GGA-PBEsol run on CoGa3 (P42/mnm) finished: total magnetic moment per atom = 0.00 μ_B/atom
GGA-PBEsol run on O'3-NaNiO2 (C2/m, no. 12) (remark: in its own antiferromagnetic order) finished: total magnetic moment per atom = 0.00 μ_B/atom
revPBE run on CeWO4Cl (Pc, no. 7) finished: total magnetic moment per atom = 0.14 μ_B/atom
vdW-DF2 run on V4O7 (P-1, no. 2) finished: total magnetic moment per atom = 0.55 μ_B/atom
AM05 run on FeTe2O5Br (P2_1/c, no. 14) finished: total magnetic moment per atom = 0.00 μ_B/atom
BEEF-vdW run on stannite-type Cu2CoSnS4 (remark: in its own antiferromagnetic order) finished: total magnetic moment per atom = 0.00 μ_B/atom
optB88-vdW run on full-Heusler Ru2VGe finished: total magnetic moment per atom = 0.25 μ_B/atom
r²SCANh run on PbFeO(BO3) (Pnma, no. 62) (remark: in its own antiferromagnetic order) finished: total magnetic moment per atom = 0.00 μ_B/atom
BLYP run on tetragonal Mn2B (I4/mcm, no. 140) (remark: in its own antiferromagnetic order) finished: total magnetic moment per atom = 0.00 μ_B/atom
r²SCANh run on cubic Co3O4 (remark: in its own antiferromagnetic order) finished: total magnetic moment per atom = 0.00 μ_B/atom
HSEsol run on IrSi3 (P63mc) finished: total magnetic moment per atom = 0.00 μ_B/atom
GGA-PBE run on FeAl (Pm-3m) finished: total magnetic moment per atom = 0.35 μ_B/atom
LDA run on Ni2TiIn (Fm-3m, no. 225) finished: total magnetic moment per atom = 0.00 μ_B/atom
revPBE+D3 run on scheelite-type LiGdF4 (remark: in its own antiferromagnetic order) finished: total magnetic moment per atom = 0.00 μ_B/atom
GGA-PBE run on beta-MnS (remark: in its own antiferromagnetic order) finished: total magnetic moment per atom = 0.00 μ_B/atom
PBE+D3 run on TlAgSe2 (P-31m) finished: total magnetic moment per atom = 0.00 μ_B/atom
BLYP run on Ti3SiC2 MAX phase finished: total magnetic moment per atom = 0.00 μ_B/atom
B3LYP run on rocksalt NiO (remark: in its own antiferromagnetic order) finished: total magnetic moment per atom = 0.00 μ_B/atom
r²SCAN+rVV10 run on T′-Nd2CuO4 (remark: in its own antiferromagnetic order; 4f moments left out) finished: total magnetic moment per atom = 0.00 μ_B/atom
BLYP run on β-pyrochlore KOs2O6 finished: total magnetic moment per atom = 0.00 μ_B/atom
vdW-DF2 run on Ti5Ge3 (P6_3/mcm, no. 193) finished: total magnetic moment per atom = 0.00 μ_B/atom
vdW-DF-cx run on cubic perovskite TlMnCl3 (remark: in its own antiferromagnetic order) finished: total magnetic moment per atom = 0.00 μ_B/atom
vdW-DF2 run on YBCO (Ba2YCu3O7) finished: total magnetic moment per atom = 0.00 μ_B/atom
r²SCANh run on Rh2Si (Pnma, no. 62) finished: total magnetic moment per atom = 0.12 μ_B/atom